Computed values

Formula; Case; Method; Remark; Enthalpy minus the summed enthalpies of the isolated reactants, all at 298 K [kJ mol⁻¹]
the reactant complex of the gas-phase oxidative addition RhCl(CO)2 + HI → RhHClI(CO)2; singlet; PBE0-D3(BJ)//ωB97X-D3(BJ); not checked against measurements; -77.2
the reactant complex of the gas-phase reaction Hf(N(CH3)2)3Cp + Si(OH)(NH2)3 → Hf(OSi(NH2)3)(N(CH3)2)2Cp + HN(CH3)2; "singlet; second reactant: a molecular model of a silanol on nitride; surface modeled: silicon nitride"; r2SCAN-D4//ωB97X-D3(BJ); not checked against measurements; -39.8
reactant complex of the gas-phase reaction Al(CH3CH(CH3)O)(CH3)2 + SiF(OH)(OSiH3)2 → Al(OSiF(OSiH3)2)(CH3)2 + CH3CH(CH3)OH; "singlet; second reactant: a molecular model of a silanol beside a fluoride; surface modeled: silica"; ωB97M-V//ωB97X-D3(BJ); not checked against measurements; -92.8
complex between the products Rh(CH2CHCH2)2I and CH3CHCH2 of the gas-phase Rh(CH2CHCH2)3 + HI protolysis; S = 0; PBE0-D3(BJ)//ωB97X-D3(BJ); not checked against measurements; -135.3
reactant complex of the gas-phase abstraction Pt(acac)2 + OH → Pt(CH3C(O)CHC(CH2)O)(acac) + H2O; "doublet; acac: acetylacetonate"; ωB97M-V//ωB97X-D3(BJ); not checked against measurements; -29.2
reactant complex (RC) for HfCl4 + SiH3OSiOSiH3 → Hf(SiCl(OSiH3)2)Cl3 (gas phase); "singlet; second reactant: a molecular model of a twofold Si, which is a silylene; surface modeled: silica"; r2SCAN-D4//ωB97X-D3(BJ); not checked against measurements; -64.2
reactant complex of the gas-phase ligand exchange Cu(acac)2 + SiH3N(CH3)2 → Cu(N(CH3)2)(acac) + SiH3OC(CH3)(CHC(CH3)(O)); "doublet; acac: acetylacetonate"; ωB97M-V//ωB97X-D3(BJ); not checked against measurements; -49.4
reactant complex of the gas-phase abstraction Ni(tmeda)Cl2 + H → Ni(CH3N(CH3)CH2CHN(CH3)CH3)Cl2 + H2; "doublet; tmeda: tetramethylethylenediamine"; ωB97M-V//ωB97X-D3(BJ); not checked against measurements; -101.6
intermediate in the gas-phase oxidative addition of SiH4 to Mo(CO)5 to give MoH(SiH3)(CO)5; singlet, both breaking and forming bonds present; ωB97M-V//ωB97X-D3(BJ); not checked against measurements; -80.2
the product complex of the gas-phase protolysis IrF6 + HCOOH → Ir(HCOO)F5 + HF; quartet; PW6B95-D3(BJ)//ωB97X-D3(BJ); "not checked against measurements; strong spin-orbit coupling is left out"; 16.5
intermediate in the gas-phase ligand metathesis Ga(C2H5)3 + AlH3 → GaH(C2H5)2 + AlH2(C2H5); singlet, both breaking and forming bonds present; ωB97M-V//ωB97X-D3(BJ); not checked against measurements; -100.6
product complex of the gas-phase reaction Ru(C6H6)(chd) + Si(O)(OSiH3)3 → Ru(cyclo[CH2CHCHCHCHCH])(C6H6) + Si(OH)(OSiH3)3; "doublet; second reactant: a molecular model of a non-bridging oxygen, which is an Si-O radical; surface modeled: silica; chd: 1,3-cyclohexadiene"; ωB97M-V//ωB97X-D3(BJ); not checked against measurements; -201.7
reactant-side complex (gas-phase protolysis, GaF3 + HI → GaF2I + HF); S = 0; PW6B95-D3(BJ)//ωB97X-D3(BJ); not checked against measurements; -44.4
product complex of the gas-phase reaction Hf(CH3O)(MeCp)2(CH3) + C6H5OH → Hf(OC6H5)(MeCp)2(CH3) + CH3OH; "singlet; second reactant: a molecular model of a phenolic hydroxyl; surface modeled: an oxidised carbon mask, or a resist"; ωB97M-V//ωB97X-D3(BJ); not checked against measurements; -47.1
the reactant complex of the gas-phase ligand exchange Cu(Me-amd) + BH3 → CuH + BH2N(C(CH3)(NCH3))(CH3); "singlet; Me-amd: N,N'-dimethylacetamidinate"; PW6B95-D3(BJ)//ωB97X-D3(BJ); not checked against measurements; -115.5
reactant complex (RC) of the silylation Al(CH3)2Cl(g) + SiH2Cl2(g) → Al(SiHCl2)(CH3)Cl(g) + CH4(g); S = 0; r2SCAN-D4//ωB97X-D3(BJ); not checked against measurements; -30.6